Compound	Symmetry	System	Theory	Remark	Result
trigonal Fe2 Ni1	P3̄m1	+1.5% biaxial strain parallel to (101̄0)	PET-OMat-S (machine-learned potential)	-	energy relative to the unstrained cell 4.096 meV/atom; mean in-plane stress, positive in tension 3.739 GPa
ZrTiO4	Pmma	-3% biaxial strain in the (001) plane	DFT (r2SCAN)	-	energy relative to the unstrained cell 20.39 meV/atom; mean in-plane stress, positive in tension -8.418 GPa
orthorhombic Cd1 Hg1 Se1 Te1	Pmm2	+5.4% shear deformation between [001] and [010]	DFT (LDA)	-	energy relative to the unstrained cell 5.683 meV/atom; shear stress 1.113 GPa
alpha-cristobalite GeO₂	-	-0.8% biaxial strain parallel to (110)	MACE-MPA-0 (machine-learned potential)	-	energy relative to the unstrained cell 0.255 meV/atom; mean in-plane stress, positive in tension -0.317 GPa
trigonal Ge1 Se10 Sn4	P3̄m1	ε = +2.4% along [11̄00], all other strain components zero	MACE-MPA-0+D3(BJ) (machine-learned potential)	-	energy relative to the unstrained cell 3.900 meV/atom; uniaxial stress, positive in tension 2.029 GPa
orthorhombic Ge1 O8 Si3	Cmmm	+3% biaxial strain parallel to (010)	DFT (PBE)	-	energy relative to the unstrained cell 32.90 meV/atom; mean in-plane stress, positive in tension 19.50 GPa
α-quartz SiO₂	P3₂21	-0.5% biaxial strain parallel to (0001)	DFT (PBEsol)	-	energy relative to the unstrained cell 0.226 meV/atom; mean in-plane stress, positive in tension -0.425 GPa
orthorhombic Co1 Ni3 Si8	Cmmm	+4.5% uniaxial strain parallel to [010]	GFN1-xTB (tight binding)	-	energy relative to the unstrained cell 0.757 meV/atom; uniaxial stress, positive in tension 0.161 GPa
trigonal Cd2 Mg1 S4 Zn1	P3m1	+0.8% uniaxial strain parallel to [112̄0]	PET-OMat-S (machine-learned potential)	-	energy relative to the unstrained cell 0.269 meV/atom; uniaxial stress, positive in tension 0.441 GPa
Hf1 Se1 Te1	-	atomically thin sheet, +6% in-plane biaxial strain	PET-OMat-S (machine-learned potential)	-	energy relative to the unstrained cell 60.83 meV/atom; mean in-plane stress, positive in tension 3.289 N/m
orthorhombic Hf3 O8 Zr1	Amm2	(100) plane strained biaxially by +1.6%, remaining dimensions unchanged	DFT (PBEsol)	-	energy relative to the unstrained cell 6.553 meV/atom; mean in-plane stress, positive in tension 6.146 GPa
monoclinic Co6 Ni1 Ru1	Pm	ε = -2.25% along [001], all other strain components zero	DFT (PBEsol)	doubtful	energy relative to the unstrained cell 8.056 meV/atom
Si5CGe4	Imm2	+1% biaxial strain in the (001) plane	r2SCAN+rVV10	-	energy relative to the unstrained cell 2.120 meV/atom; mean in-plane stress, positive in tension 1.811 GPa
monoclinic Fe3 Ni5 Pd1 Pt3	Pm	+1.5% uniaxial strain parallel to [100]	PET-OMat-S (machine-learned potential)	-	energy relative to the unstrained cell 1.810 meV/atom; uniaxial stress, positive in tension 2.923 GPa
bcc Ta	-	+2.25% shear deformation between [110] and [001]	PET-OMAD-S (machine-learned potential)	-	energy relative to the unstrained cell 0.916 meV/atom; shear stress 0.705 GPa
orthorhombic O5 Ti1 W1	Pmn2₁	-1% biaxial strain parallel to (010)	DFT (PBEsol)	-	energy relative to the unstrained cell 3.427 meV/atom; mean in-plane stress, positive in tension -3.938 GPa